First-principles data

crystal & space group & case & theory & remark & ΔM$_{tot}$ per vacancy [μ_B] \\
\hline
Zn$_{19}$S$_{18}$ & P3m1, no. 156 & neutral vacant zinc site ($\mathrm{Va_{Zn}}$) & r²SCAN & - & 0.00 \\
FeAlGe & I4mm, no. 107 & neutral vacant iron site ($\mathrm{Va_{Fe}}$) & r²SCAN & - & 1.75 \\
Cs$_2$AgTaTeS$_3$ & Cc, no. 9 & neutral vacant silver site ($\mathrm{Va_{Ag}}$) & r2SCAN+rVV10 & - & 1 \\
LuAlTe$_3$ & R3m, no. 160 & neutral vacant tellurium site ($\mathrm{Va_{Te}}$) & HSE06+D3 & - & 0.00 \\
TaIrSn & P4$_2$/mmc, no. 131 & neutral vacant iridium site ($\mathrm{Va_{Ir}}$) & r²SCAN & - & 0.58 \\
SrNd$_2$Co$_2$Si$_3$O$_{12}$ & I4$_1$/acd, no. 142 & neutral vacant oxygen site ($\mathrm{Va_{O}}$) & r2SCAN+U & 4f moments left out & 0.00 \\
K$_2$Cd$_3$Te$_4$ & C2/c, no. 15 & neutral vacant cadmium site ($\mathrm{Va_{Cd}}$) & r2SCAN+rVV10 & - & 0.00 \\
HfZr$_4$N$_4$ & I4/m, no. 87 & neutral vacant nitrogen site ($\mathrm{Va_{N}}$) & r²SCAN & - & 0.00 \\
Ba$_2$ZrNbO$_6$ & P-6m2, no. 187 & neutral vacant zirconium site ($\mathrm{Va_{Zr}}$) & r²SCAN & - & 0.00 \\
Mg$_3$Hf$_4$N$_8$ & R-3m, no. 166 & neutral vacant nitrogen site ($\mathrm{Va_{N}}$) & r²SCAN & - & 1.21 \\
Fe$_3$CoAl$_4$ & P4/mmm, no. 123 & neutral vacant iron site ($\mathrm{Va_{Fe}}$) & r²SCAN & - & -2.31 \\
CsKSi2 & I41/acd & neutral K vacancy & r²SCAN & - & 0.95 \\